a thermal average over PBEsol's bands (fitted to HSE06's) predicts that ilmenite-type zinc metagermanate [No. 148] has an n-type conductivity effective mass from HSE06 bands of 0.274 m₀.
a thermal average over PBEsol's bands (fitted to HSE06's) gives BaSm2PtO5 [P4/mbm] an n-type conductivity effective mass from HSE06 bands of 0.697 m₀.
a thermal average over PBEsol's bands (fitted to HSE06's) gives Cd2HgSeS2 [No. 36] an n-type conductivity effective mass from HSE06 bands of 0.131 m₀.
a thermal average over PBEsol's bands (fitted to HSE06's) predicts that K2PdO2 [Immm] has an n-type conductivity effective mass from HSE06 bands of 2.742 m₀.
a thermal average over PBEsol's bands (fitted to HSE06's, with spin-orbit coupling) predicts that AlZnSbTe [No. 160] has an n-type conductivity effective mass from HSE06 bands of 0.155 m₀.
a thermal average over PBEsol's bands (fitted to HSE06's) predicts that AlNa3As2 [No. 72] has an n-type conductivity effective mass from HSE06 bands of 0.177 m₀.
a thermal average over PBEsol's bands (fitted to HSE06's, with spin-orbit coupling) predicts that barium bromide iodide [No. 62] has an n-type conductivity effective mass from HSE06 bands of 0.539 m₀ and a hole transport effective mass m*σ from HSE06 bands of 1.202 m₀.
a thermal average over PBEsol's bands (fitted to HSE06's) gives CsRbO2 [P-62m] an n-type conductivity effective mass from HSE06 bands of 0.765 m₀.
a thermal average over PBEsol's bands (fitted to HSE06's, with spin-orbit coupling) gives Bi2OS2 [No. 129] an n-type conductivity effective mass from HSE06 bands of 0.168 m₀.
a thermal average over PBEsol's bands (fitted to HSE06's) gives Ag2BaO2 [No. 141] an n-type conductivity effective mass from HSE06 bands of 0.828 m₀.
a thermal average over PBEsol's bands (fitted to HSE06's, with spin-orbit coupling) predicts that chalcopyrite ZnGeP2 [I-42d] has an n-type conductivity effective mass from HSE06 bands of 0.386 m₀.
a thermal average over PBEsol's bands (fitted to HSE06's, with spin-orbit coupling) predicts that SnPdS [No. 198] has an n-type conductivity effective mass from HSE06 bands of 1.050 m₀ and a hole transport effective mass m*σ from HSE06 bands of 0.417 m₀.